Calculated properties

Within r2SCAN+rVV10, the (20-21) surface of Tm3NiRhIn4 in P-6 (no spin) is found to have a surface energy of 1.5 J/m2.

The (112) face of tetragonal Nd2Rh2Pd4B in P4/mmm, No. 123 was studied in r²SCAN, where its surface energy equals 1.5 J/m2.

Within r²SCAN, the (10-12) face of trigonal KAlMo2O8 in P-3m1, No. 164 is found to have a surface energy of 0.3 J/m2.

Within r2SCAN+rVV10, the (22-3) surface of AgGaTeSe in Cc is found to have a surface energy of 0.5 J/m2.

Within r²SCAN, the (112) face of tetragonal LaAlGe in I41md, No. 109 is found to have a surface energy of 0.9 J/m2.

The (010) surface of Rb2Zn3SiP4 in C222 was studied in r2SCAN+rVV10, where its surface energy equals 0.4 J/m2.

Within r²SCAN, the (111) surface of ZrPd8In7 in Pm-3m is found to have a surface energy of 1.1 J/m2.

The (110) face of tetragonal Cd3BeS4 in I-42m, No. 121 was studied in r²SCAN, where its surface energy equals 0.5 J/m2.

The (130) face of orthorhombic PtSnO4 in Cmmm, No. 65 was studied in r²SCAN (remark: may be polar), where its surface energy equals 1.5 J/m2.

The (11-20) face of hexagonal Ta3S4 in P63/m, No. 176 was studied in r2SCAN+rVV10, where its surface energy equals 1.1 J/m2.

The (11-23) surface of HoRh3Ge7 in R-3c was studied in r2SCAN+rVV10, where its surface energy equals 1.4 J/m2.

Within r²SCAN, the (001) face of monoclinic Sc3Hf2N4 in C2/m, No. 12 is found to have a surface energy of 2.1 J/m2.

Within r2SCAN+rVV10, the (110) face of orthorhombic Ga2GeO5 in Pnnm, No. 58 is found to have a surface energy of 0.8 J/m2.

Within r²SCAN, the (101) face of orthorhombic RbTl3O5 in Pnma, No. 62 is found to have a surface energy of 0.5 J/m2.

The (10-10) face of 8H-SiC was studied in r²SCAN, where its surface energy equals 3.8 J/m2. As measured, SiC (hexagonal, P63mc) has a mean surface energy of 3 J/m².

The (110) surface of Ag2ZnSiSe3S in Cm was studied in r²SCAN, where its surface energy equals 0.4 J/m2.